Computed values

compound	symmetry	system	functional	mean electron effective mass [electron masses]
cubic Cs₃Sb	-	-1.2% [110] uniaxial strain	GLLB-SC	0.44
hexagonal Al₂InGaO₆	P6̄m2, no. 187	-	rSCAN	0.29